{"formula": "amorphous SiO2 with 4.1 OH per nm²", "case": "reaction O-SiCl3* + H2O → O-SiCl2(OH)* + HCl (co-reactant's ligand exchange; following O-H* + SiCl4 → O-SiCl3* + HCl; the grafted Si is bonded to one O of the surface), 1.45 nm² cell", "xc": "rev-vdW-DF2//r2SCAN+rVV10", "remark": "r2SCAN+rVV10 missed its lab check on barriers; a higher saddle may lie on the way; one patch of a glass that a learned potential made", "Ea from the adsorbed state [eV]": 0.80, "apparent barrier referenced to separated reactants [eV]": 0.29, "backward barrier from the adsorbed products [eV]": 0.67}
{"formula": "HfO2 (polar orthorhombic Pca2₁) doped with Al on 6.25% of the cation sublattice and charge-balanced by vacancies on 1.56% of O sites", "case": "+1% biaxial strain relative to the polar phase's (111) plane, lowest-energy orientation for this phase, one Hf30Al2O63 SQS cell", "xc": "HSE06 on r2SCAN+rVV10 geometries", "remark": "not checked against measurements", "theoretical E_gap (counting any defect levels) [eV]": 5.3}
{"formula": "the reaction N2H4* → NH2NH* + H* on Mo(110) precovered with 2.3 (Cp) per nm²", "case": "1.75 nm² cell", "xc": "harmonic transition-state theory on r2SCAN+rVV10//rev-vdW-DF2", "remark": "the same calculation in rev-vdW-DF2 missed its lab check on clean surfaces' barriers; the barrier may be too high, as the path starts above the reactants' lowest state", "base-10 logarithm of the forward reaction rate constant in s⁻¹ at 200 °C": 8.0, "base-10 logarithm of the forward reaction rate constant in s⁻¹ at 300 °C": 8.8, "base-10 logarithm of the forward reaction rate constant in s⁻¹ at 400 °C": 9.4, "lg(k_rev/s⁻¹) at 300 °C, site-normalised, unit coverages": -5.7}
{"formula": "MoOCl4 on hydroxylated monoclinic HfO2(-111) with 2.3 terminal and 2.3 bridging OH per nm²", "case": "molecularly adsorbed at 0.76 per nm²", "xc": "r2SCAN+rVV10", "remark": "partly dissociated, with a bond stretched by over 18%; a bond of the surface opens", "shortest Cl-Hf bond length between adsorbate and surface [Å]": 2.56, "shortest Mo-O bond length between adsorbate and surface [Å]": 1.83, "largest Mo-Cl bond length change upon adsorption [Å]": 0.482, "largest Mo-O bond length change upon adsorption [Å]": 0.016}
{"formula": "ferroelectric orthorhombic ZrO2", "case": "interstitial Co atom (Co_i)", "xc": "r2SCAN", "remark": "a lower state may be missing", "number of unpaired electrons (q = +4)": 1, "number of unpaired electrons (q = +3)": 0.0, "number of unpaired electrons (q = +1)": 2, "number of unpaired electrons (q = 0)": 1, "number of unpaired electrons (q = -1)": 0.0, "m_loc(Co), q = +4, PAW-sphere projection [μB]": 0.66}
{"formula": "bare WC(0001), ending in W", "case": "reaction MoOCl4 → MoCl4* + O*, 0.88 nm² cell", "xc": "r2SCAN+rVV10", "remark": "not checked against measurements", "adsorbed-product state energy with respect to the isolated reactants [eV]": -7.50}
{"formula": "O-site N dopant in amorphous InGaZnO (In/Ga/Zn = 2/1/2)", "case": "Fermi level at Ec, μ referenced to ½E[N2] and ½E[O2]", "xc": "DD-PBE0", "remark": "a learned potential made the glass; not checked against measurements, and a related check on crystals missed; a single hole may be bound too weakly", "std. dev. of formation energy over sites, q = 0 [eV]": 0.15}
{"formula": "amorphous In-Ga-Zn oxide (In:Ga:Zn = 1:3:6)", "case": "O atom (bonded to 2 In and 1 Zn; to 1 In, 1 Ga and 2 Zn without the defect; 2.15 Å from the defect) at an O vacancy holding one H (charge +1; as H on metal; the missing O was bonded to 2 In, 1 Ga and 1 Zn; nearest metals In at 1.8 Å, Zn at 2.2 Å, Ga at 2.2 Å, In at 2.5 Å and Zn at 3.4 Å)", "xc": "r2SCAN", "remark": "not checked against measurements; a learned potential made the glass; includes a lasting rearrangement of the glass; without the cell's charged background, about 0.2 eV higher per unit of positive charge; with the core hole its sign may differ", "O 1s binding energy shift in the initial-state approximation, relative to the O mean in the pristine film [eV]": -0.26, "initial-state O 1s core-level binding energy shift relative to the same atom in the defect-free structure [eV]": 0.11}
{"formula": "Si-N bond-breaking reaction in wet etching of silicon nitride by aqueous HF plus H3O⁺ (cluster model Si(NH2)2(OH)-NHSiH3)", "case": "3 extra explicit H2O, [preassociated etchant] = 1 M, associative mechanism", "xc": "PBE0-D3(BJ)/SMD//B3LYP-D4", "remark": "this method missed its lab check; the change with temperature is unreliable; probably overstates the barrier, as another protonated group would leave first; ωB97M-V's Si-N barriers are far below those from measured etch rates", "common logarithm of the transition-state theory (TST) rate per bond per second with 1 molar pre-associated etchant at 80 °C": 8.0}
{"formula": "fluorite-type PtAl2", "sg": "Fm-3m", "case": "(111) single crystal, transport along [10-1], fully diffuse surface scattering (p = 0)", "xc": "r2SCAN + a Boltzmann size-effect model", "remark": "not checked against measurements; its bulk resistivity comes from a calculation that missed its lab check", "295 K resistivity of a 5 nm-thick film [micro-ohm cm]": 15.3, "295 K resistivity of a 10 nm-thick film [micro-ohm cm]": 11.0, "295 K resistivity of a 20 nm-thick film [micro-ohm cm]": 8.73}
{"formula": "amorphous form of Ga2O3", "case": "Ga atom (with a share of the trapped electrons; neighbours O at 1.86, 1.87 and 1.93 Å; nearest metal Ga at 2.39 Å; 2.81 Å from the defect) at interstitial H (charge -1; as a hydroxyl; nearest metals Ga at 2.5 Å, Ga at 2.5 Å, Ga at 2.8 Å, Ga at 3.0 Å and Ga at 3.0 Å)", "xc": "r2SCAN", "remark": "not checked against measurements; a learned potential made the glass; metals trap two of the electrons, and in HSE06 such forms are almost never as stable as charge +1; includes a lasting rearrangement of the glass; without the cell's charged background, about 0.2 eV higher per unit of positive charge; with the core hole its sign may differ", "Ga 1s binding energy shift in the initial-state approximation, relative to the Ga mean in the pristine film [eV]": -0.26, "initial-state Ga 1s core-level binding energy shift relative to the same atom in the defect-free structure [eV]": -0.22}
{"formula": "N(CH3)2 adsorbed on Al/Ni-terminated NiAl(110)", "case": "lateral cell area: 0.94 nm²", "xc": "r2SCAN+rVV10//rev-vdW-DF2", "remark": "not checked against measurements; a forced packing, past saturation; may be far too high, as forms that rebuild the surface were set aside", "coverage-dependent average formation energy per adsorbate, θ = 8.5 nm⁻², relative to CH4, NH3 and H2 in the gas phase [eV]": 3.59}
{"formula": "pristine α-Al2O3(0001)", "case": "C atom (bonded to 3 H and C; one of 4 alike) of intact adsorbed Si(OEt)4, coverage = 0.73/nm2", "xc": "r2SCAN ΔSCF on r2SCAN+rVV10 geometries", "remark": "its lab check passed, but had no case like this", "C 1s XPS peak position on a binding-energy scale zeroed at the adsorbate-free surface's vacuum level and calibrated with one measured line [eV]": 291.11}
{"formula": "SiMe3(OEt) adsorbed on TiN(111), with a full layer of NH in the places of the next N", "case": "molecularly adsorbed at 1.08 per nm²", "xc": "r2SCAN+rVV10", "remark": "an idealized termination", "d_min(H_ads···H_surf), nonbonded [Å]": 2.02}
{"formula": "wurtzite AlN with 25% B on the cation sublattice, the B atoms occupying only every other basal plane", "case": "fully relaxed Al36B12N48 supercell", "xc": "HSE06", "remark": "this method missed its lab check", "theoretical E_gap (counting any defect levels) [eV]": 4.7}
{"formula": "monoclinic-phase HfO2(001) capacitor with Ti3AlC(001) electrodes", "case": "Ti atom (bonded to 2 C at 2.02 Å, 1 O at 2.05 Å and 2 Al at 2.83 to 2.91 Å; bonded to the added O; 2.2 Å into the electrode from the electrode's outer plane) at interstitial O (4.1 Å into the electrode from the electrode's outer plane) in a stack", "xc": "LAK ΔSCF on r2SCAN geometries", "remark": "atoms' shifts narrowly missed their lab check; one small model of the interface; the stack's own moments are left out", "EB(Ti 2p3/2) relative to EF, calibrated to one measured peak [eV]": 454.23, "Ti 2p XPS chemical shift from the mean line of the electrode interior in the defect-free stack [eV]": 0.12}
{"formula": "half-Heusler HfRuSb", "case": "cell and coordinates from the r²SCAN meta-GGA", "xc": "r2SCAN with spin–orbit coupling", "specific Sharvin conductance, (001) plane [×10¹⁵ S/m²]": 0.720, "specific Sharvin conductance, (110) plane [×10¹⁵ S/m²]": 0.694, "specific Sharvin conductance, (111) plane [×10¹⁵ S/m²]": 0.690}
{"formula": "elementary step CHC* + * → C2* + H* on θ-CuAl2(001) with Al termination", "xc": "harmonic transition-state theory on r2SCAN+rVV10//rev-vdW-DF2", "remark": "the same calculation in rev-vdW-DF2 missed its lab check on barriers; the surface itself rearranges", "base-10 logarithm of the forward reaction rate constant in s⁻¹ at 200 °C": 5.5, "base-10 logarithm of the forward reaction rate constant in s⁻¹ at 300 °C": 6.9, "base-10 logarithm of the forward reaction rate constant in s⁻¹ at 400 °C": 7.9, "lg(k_rev/s⁻¹) at 300 °C, site-normalised, unit coverages": 9.0}
{"formula": "clean NiSi(010) surface (indexed in Pnma with b as the shortest axis)", "case": "F atom (in C2F3O; bonded to C; one of 3 alike) of reacted CF3COOH (split into OH (on Si) and C2F3O (on Ni and Si)), coverage = 0.89/nm2", "xc": "RPBE ΔSCF on r2SCAN+rVV10 geometries", "remark": "its lab check passed, but had no case like this; the thin slab distorts; the surface is metastable, as it has a lower form; other products may be lower", "EB(F 1s) (EF = 0, calibrated to one experimental line) [eV]": 686.71}
{"formula": "gaseous TiCp(NH2)3", "case": "name: triamido(cyclopentadienyl)titanium", "xc": "ωB97M-V without VV10//ωB97X-D3(BJ)", "molecular dipole moment [D]": 0.17}
{"formula": "W(110) (clean surface)", "case": "reaction ZrCp(NMe2)3 → Zr(C5H5)(NMe2)2* + NMe2* (ZrCp(NMe2)3 = (cyclopentadienyl)tris(dimethylamido)zirconium), slab cell with a surface area of 1.13 nm²", "xc": "optB88-vdW//r2SCAN+rVV10", "remark": "r2SCAN+rVV10 missed its lab check on barriers; crowded by its periodic images", "transition-state energy referenced to the reactants at infinite separation [eV]": -2.55}
{"formula": "gaseous RuO", "case": "name: ruthenium monoxide", "xc": "ωB97M-V//ωB97X-D3(BJ)", "contribution of ruthenium 5s atomic orbitals to the molecular orbital that loses an electron on vertical ionization [%]": 50, "contribution of ruthenium 4d atomic orbitals to the molecular orbital that loses an electron on vertical ionization [%]": 28, "contribution of oxygen 2p atomic orbitals to the molecular orbital that loses an electron on vertical ionization [%]": 15, "contribution from outside the free atoms' occupied shells to the orbital emptied by vertical ionisation [%]": 6, "root-mean-square orbital radius r_rms of the electron removed by vertical ionization [Å]": 1.6}
{"formula": "α-PbO2-type TiO2 with 2 In and 1 W both substituting for Ti per 8 formula units", "case": "most stable arrangement identified, P1 cell fully relaxed at 0 GPa", "xc": "r2SCAN+rVV10", "remark": "not checked against measurements; the α-PbO2-type cell's phonons weren't tested", "min. lattice const. [Å]": 4.639, "median cell edge length [Å]": 5.000, "length of the longest unit-cell vector [Å]": 5.647, "V/Z [Å3]": 32.73, "largest displacement magnitude u_max from ideal positions [Å]": 0.24}
{"formula": "Cl/Si(100)-(2×1) (1 ML, one Cl per dimer atom)", "case": "surface Si atom (bonded to Cl and 3 Si; 1.9 Å below the surface's top heavy atom; one of 8 alike)", "xc": "r2SCAN+rVV10", "internuclear distance of the silicon-chlorine bond [Å]": 2.06, "shortest Si-Si bond distance [Å]": 2.35, "longest Si–Si bond length [Å]": 2.42}